{"formula": "a-HfO2/a-Al2O3 stack", "case": "O atom (bonded to 1 H at 0.96 Å and 2 Al at 1.89 to 1.99 Å; bonded to the added H; 2.6 Å into the amorphous Al2O3 from the interface) at interstitial H (charge +1; 1.9 Å into the amorphous Al2O3 from the interface) in a stack", "xc": "HSE06", "remark": "one small model of the interface", "oxygen partial atomic charge (IAO scheme, ground state) [e]": -0.74}
{"formula": "substitutional F on the O site in amorphous Ga-Zn-O (Ga:Zn = 5:1)", "case": "at an O site originally bonded to Ga at 1.83 Å, Ga at 1.84 Å, Ga at 1.92 Å, Fermi level at the conduction band minimum, against ½F2 and ½O2", "xc": "HSE06", "remark": "a learned potential made the glass; not checked against measurements; one site in one model", "charged-state formation energy (q = +1) [eV]": 1.02}
{"formula": "SF4 adsorbed on α-cristobalite SiO2(101) with 4.9 single silanols per nm²", "case": "coverage 0.61 per nm², intact", "xc": "r2SCAN+rVV10", "d_min(H···F) for O-H···F hydrogen bonds donated by the surface [Å]": 1.80, "largest change in S-F bond length on adsorption [Å]": 0.135}
{"formula": "Ir_Ti substitutional defect in amorphous TiSi", "case": "mean over sites", "xc": "PBEsol on r2SCAN geometries", "remark": "not checked against measurements; a learned potential made the glass; some hops differ from the host atom's; sites were chosen for an easy hop of the host's atom", "binding energy to a neighboring Ti vacancy (positive = attractive) [eV]": -0.14, "vacancy-hop activation energy relative to Ti self-diffusion (migration barrier difference minus binding energy) [eV]": 0.04}
{"formula": "a free-standing (010) film of 6 cation layers cut from antipolar orthorhombic (Pbca) HfO2", "case": "indexed on a 10.0 × 5.2 × 5.0 Å cell, at +1.5% biaxial strain, bare", "xc": "r2SCAN+rVV10", "remark": "not checked against measurements", "⟨d_M–O⟩ for surface μ_2-O [Å]": 1.95, "avg. Bader charge of surface O (CN = 2) [e]": -1.22, "⟨d_M–O⟩ for surface μ_3-O [Å]": 2.09, "avg. Bader charge of surface O (CN = 3) [e]": -1.33, "⟨d_M–O⟩ for surface μ_4-O [Å]": 2.18, "avg. Bader charge of surface O (CN = 4) [e]": -1.36}
{"formula": "Sc2RuSi2", "sg": "C2/m", "case": "r2SCAN structure, axes b < c < a", "xc": "LAK + Boltzmann transport with a constant mean free path", "remark": "the same calculation in r2SCAN missed its lab check; a component's sign depends on the scattering that is assumed; so anisotropic that a polycrystal's value can lie far from the mean", "direction-averaged ordinary low-field Hall coefficient R_H at 295 K (negative for electrons) [×10⁻¹⁰ m³/C]": 1.81}
{"formula": "host In-O bond close to the interface of an amorphous HfO2 film on amorphous In2O3", "case": "0.5 Å into the amorphous In2O3 from interface 1, total charge 0, reaction: among the atoms of In-O + H2, a step that breaks In-O, In-O, In-O, In-O, In-O, In-O and H-H and forms In-O, In-O, In-O, In-H, In-H, In-O, In-O, In-O and O-H", "xc": "RPBE", "remark": "one path at one site in one model; not checked against measurements", "reaction energy [eV]": -0.31}
{"formula": "hydrogen-passivated Si(110) surface with one H per outermost Si atom", "case": "C atom (in C5H9O2; bonded to 3 H and C; one of 2 alike) of reacted acetylacetone (enol) (turned into C5H9O2 (with H from the slab, on Si)), coverage 0.80 per nm²", "xc": "HSE06 ΔSCF on r2SCAN+rVV10 geometries", "remark": "not checked against measurements; other products may be lower", "C 1s CLS (zero at C attached to 3 H and C in gas-phase acacH, with a heavy-atom bond length of 1.50 Å) [eV]": -1.44}
{"formula": "gaseous OsCl4⁺", "case": "doublet, cation of: osmium tetrachloride", "xc": "r2SCAN-D4//ωB97X-D3(BJ)", "relative electronic energy of the quartet state (doublet = 0) [eV]": 0.16}
{"formula": "β-Si3N4", "sg": "P63/m", "case": "H on N's site, 2c (on the threefold axis) N site, neutral, H relaxed off the site", "xc": "r²SCAN", "d(H–Si) for the nearest Si atom among the neighbours of H and of its original site [Å]": 1.42, "interatomic distance from H to its 2nd nearest Si among the neighbours of H and of its original site [Å]": 2.04, "interatomic distance from H to its 3rd nearest Si among the neighbours of H and of its original site [Å]": 2.14, "d(H–N) for the nearest N atom among the neighbours of H and of its original site [Å]": 2.40, "H–N distance for the 2nd to 3rd nearest N atoms among the neighbors of H and of its initial site [Å]": 2.48}
{"formula": "silicon nitride wet-etch step in which water, aided by H3PO4, cleaves the Si-N bond of the model cluster Si(NHSiH3)2F-NHSiH3 in aqueous solution", "case": "3 further explicit waters, etchant at 1 mol/L, associative path", "xc": "ωB97M-V/C-PCM//B3LYP-D4", "remark": "this method missed its lab check", "Gibbs energy change from the isolated reactants to the fourth transition state (silicon–oxygen bond formation) at 25 °C [kJ mol⁻¹]": 45.5, "free energy of the adduct INT4 relative to the isolated reactants at 25 °C [kJ mol⁻¹]": 22.2, "free energy ΔG at 25 °C of transition state 5 (transfer of hydrogen) relative to the free reactants [kJ mol⁻¹]": 22.5, "ΔG of the fifth intermediate (adduct) vs. separated reactants at 25 °C [kJ mol⁻¹]": 2.0, "Gibbs energy of the sixth transition state relative to the separated reactants (Si-O breaks and H transfer, 25 °C) [kJ/mol]": 54.2, "Gibbs free energy change ΔG from the free reactants to the 6th intermediate (adduct) at 25 °C [kJ mol⁻¹]": 28.6}
{"formula": "amorphous In-Ga-Zn-O (In:Ga:Zn = 2:1:1)", "case": "In atom (bonded to 4 O; to 6 O without the defect; 3.24 Å from the defect) at interstitial H (charge -1; as a hydroxyl; nearest metals Ga at 2.5 Å, Ga at 2.6 Å, In at 2.7 Å, In at 2.7 Å and In at 2.8 Å)", "xc": "LAK on r2SCAN geometries", "remark": "such values missed their lab check, which had only other elements; a learned potential made the glass; metals trap two of the electrons, and in HSE06 such forms are almost never as stable as charge +1; includes a lasting rearrangement of the glass; the sign means little, as η is near 1", "indium-115 quadrupolar coupling C_Q [MHz]": -97}
{"formula": "*CH3C(CH)CHC(CH)CH3 → *CH3C(C)CHC(CH)CH3 + *H over Ru(10-15)", "xc": "r2SCAN+rVV10//rev-vdW-DF2", "remark": "not checked against measurements", "surface reaction energy ΔE, each adsorbate in its own cell [eV]": -0.95}
{"formula": "the reaction MoCl5* → MoCl4* + Cl* on Mo(110) precovered with 10.7 Si per nm²", "case": "1.12 nm² cell", "xc": "harmonic transition-state theory on optB88-vdW//rev-vdW-DF2", "remark": "the same calculation in rev-vdW-DF2 missed its lab check on clean surfaces' barriers; an adsorbed state may be short-lived; it may split as it lands; no saddle, as the path falls straight to the products; may be too fast, as any rise to the separated fragments isn't counted", "log10 of the forward rate constant in s⁻¹ at 200 °C": 11.5, "log10 of the forward rate constant in s⁻¹ at 300 °C": 11.6, "log10 of the forward rate constant in s⁻¹ at 400 °C": 11.6}
{"formula": "aqueous cleavage of the Si-Si bond of SiH(OH)-SiH2 in the ring SiH(OH)(SiH2)3 (a cluster model of amorphous silicon) by HF", "case": "3 further explicit waters, etchant at 1 mol/L, associative path", "xc": "ωB97M-V/C-PCM//B3LYP-D4", "remark": "this method missed its lab check; the change with temperature is unreliable", "base-10 logarithm of the per-bond Eyring rate in s⁻¹ at 80 °C and an etchant concentration of 1 mol L⁻¹": 2.4}
{"formula": "octafluorocyclobutane adsorbed on AlN(0001), with NH2 on three in four of the top Al atoms and NH3 on the rest", "case": "coverage 1.00 per nm², intact", "xc": "RPBE-D3//r2SCAN+rVV10", "remark": "not checked against measurements; the slab has an unscreened polarization field", "energy of adsorption, negative when adsorption is favorable [eV]": -0.26}
{"formula": "gas-phase dissociative ionization e⁻ + TaCl(OMe) → Ta(OMe) + Cl⁺ + 2 e⁻", "xc": "PBE0-D3(BJ)//ωB97X-D3(BJ)", "remark": "not checked against measurements; a ground state's spin is unsure", "reaction threshold energy from thermochemistry at 0 K [eV]": 18.39}
{"formula": "wz-GaN:Sc (50 at.% of cations) with Sc in unbroken [0001] columns", "case": "stress-free, Ga24Sc24N48 cell, uniform polarization reversal through the layered hexagonal structure", "xc": "HSE06 on r2SCAN+rVV10 geometries", "remark": "not checked against measurements", "ΔE_sw (switching barrier) [meV per formula unit]": 93.9}
{"formula": "gaseous Ti(C5Me5)2(OtBu)", "case": "from the crystal with space group P21/c, 4 formula units per primitive cell", "xc": "r2SCAN on an unrelaxed geometry taken from a crystal", "energy of the S = 3/2 state relative to the S = 1/2 state [kJ/mol]": 271}
{"formula": "vacancy-compensated Sc-doped Pca2₁ HfO2, Sc on 6.25% of cation sites and vacancies on 1.56% of O sites", "case": "stress-free, one quasi-random Hf30Sc2O63 cell, single domain, axis 1 the long one and 3 along the polarization as counted from fluorite", "xc": "PBEsol", "remark": "not checked against measurements", "elastic modulus C44 [GPa]": 85, "elastic modulus C55 [GPa]": 85, "elastic modulus C66 [GPa]": 121}
{"formula": "cobalt cluster containing 6 atoms, supported on copper(111)", "case": "lowest form found, unreacted with the surface", "xc": "r2SCAN+rVV10", "remark": "this method missed its lab check; the reference is hcp Co, though this method puts fcc lower", "formation energy per atom with respect to bulk metal [eV]": 1.15}
{"formula": "gas-phase dissociative electron attachment e⁻ + ZrCl(NMe2)2 → ZrCl(NMe2)⁻ + NMe2", "xc": "r2SCAN-D4//ωB97X-D3(BJ)", "remark": "not checked against measurements", "reaction threshold energy from thermochemistry at 0 K [eV]": 3.12}
{"formula": "Sc2Ni2Sn", "sg": "P4/mbm", "case": "r2SCAN structure", "xc": "LAK + Boltzmann transport with a constant mean free path", "remark": "the same calculation in r2SCAN missed its lab check; the mean Hall coefficient's sign depends on the scattering that is assumed; so anisotropic that a polycrystal's value can lie far from the mean", "apparent carrier conc. n_Hall at 295 K (from magnitude of avg. R_H) [×10²² cm⁻³]": 2.38, "Hall mobility at 295 K divided by the mean free path in nm [cm2/V·s]": 2.13}
{"formula": "an extra Mo atom in amorphous HfSiO4", "case": "Fermi level at mid-gap", "xc": "r²SCAN", "remark": "not checked against measurements; a learned potential made the glass; a higher charge may be more stable", "minimum-energy charge state q [e]": 2}
{"formula": "β-Ga2O3", "sg": "C2/m", "case": "(F_O + N_O) complex, charge 0, on the O site with 3 Ga at 1.84 to 1.94 Å and the O site with 4 Ga at 1.87 to 2.07 Å, atom: Ga with 5 O at 1.96 to 2.14 Å and 1 N at 1.97 Å, 2.0 Å from the defect", "xc": "PBEsol ΔSCF on r2SCAN geometries", "remark": "such values missed their lab check, which had only other elements", "ΔE_B(Ga 2p) relative to the same site in the perfect lattice [eV]": -0.36, "Ga 2p BE shift referenced to the mean over Ga sites in the pristine host [eV]": -0.43}
{"formula": "initially bare Ir(111), after adsorbing 7.9 H per nm²", "case": "reaction H(g) → H(surface), 0.76 nm² cell", "xc": "RPBE//r2SCAN+rVV10", "remark": "r2SCAN+rVV10 missed its lab check", "mean reaction energy between zero coverage and this coverage [eV]": -2.60}
{"formula": "Si dangling bond (backed by three C) with added NH2 near the interface of SiO2 on the polar faces of 4H-SiC", "case": "0.8 Å into the 4H-SiC from interface 1, the Si face, (0001), of 4H-SiC against SiO2", "xc": "HSE06", "remark": "one site in one model; the passivant also bonds to other atoms", "net spin moment, q = 0 [μB]": 0.00}
{"formula": "transition state of the gas-phase reaction MoO2Br2 + SiH3OSiOSiH3 → MoO2(SiBr(OSiH3)2)Br", "case": "singlet path, step 2 of 2; second reactant: a molecular model of a twofold Si, which is a silylene; surface modeled: silica", "xc": "ωB97X-D3(BJ)", "length of the Mo–Br bond that is cleaved in the reaction [Å]": 3.27, "molybdenum-bromine bond order from Mayer analysis for the bond that the reaction breaks": 0.18, "molybdenum–silicon distance for the bond that the reaction forms [Å]": 2.51, "molybdenum-silicon bond order from Mayer analysis for the bond that the reaction forms": 0.89, "silicon–bromine distance for the bond that the reaction forms [Å]": 2.24, "silicon-bromine bond order from Mayer analysis for the bond that the reaction forms": 1.05}
{"formula": "Hf(CH2)(CH3) adsorbed on Hf/N-terminated HfN(100)", "xc": "rev-vdW-DF2", "remark": "this method missed its lab check", "formation energy w.r.t. Hf(s) + CH4(g) + H2(g) [eV]": 1.14}
{"formula": "O vacancy near the interface of nitrided SiO2 on Si(001)", "case": "5.0 Å into the amorphous SiO2 from interface 1, total charge 0, reaction: Si-Si + H2 → Si-H + H-Si", "xc": "r2SCAN + transition-state theory with a kT/h prefactor", "remark": "one path at one site in one model; not checked against measurements", "decadic logarithm of the forward rate constant in 1/s, corrected for zero-point energy, at 125 °C": -18.0, "decadic logarithm of the forward rate constant in 1/s, corrected for zero-point energy, at 400 °C": -5.1, "log10 k_−1 (k_−1 in s⁻¹, reverse step, ZPE-corrected) at 125 °C": -13.5, "log10 k_−1 (k_−1 in s⁻¹, reverse step, ZPE-corrected) at 400 °C": -2.5}
{"formula": "first intermediate in the aqueous cleavage of the Si-N bond of SiF3-NHSiH3 (a cluster model of silicon nitride) by water (helped by NH4⁺)", "case": "3 further explicit waters, etchant at 1 mol/L, associative path; at this point: adduct", "xc": "ωB97M-V/SMD//B3LYP-D4", "bond order (Wiberg) of the Si–N linkage to the departing fragment": 0.76, "partial charge on the central Si from IAO population analysis [e]": 1.98, "IAO charge on the leaving N [e]": -1.20, "Si-O WBO (newly formed bond)": 0.55}
{"formula": "electron-impact ion-pair formation from gas-phase TaF5(NH3) producing TaF5⁻ and NH3⁺", "xc": "B2GP-PLYP-D3(BJ)//ωB97X-D3(BJ)", "remark": "not checked against measurements", "reaction threshold energy from thermochemistry at 0 K [eV]": 10.30}